First-principles data

Mg<sub>2</sub>Hg<sub>2</sub>SeTe<sub>3</sub> (space group No. 156)
functional: HSE06
formation enthalpy: -0.66 eV/atom